Simulation summary

At the rigid-ion Morse (force field) level, orthorhombic ordered Mg0.5Zn0.5O (Pmmn) (+0.75% (100) biaxial strain) shows a volume of 9.4 Å3/atom.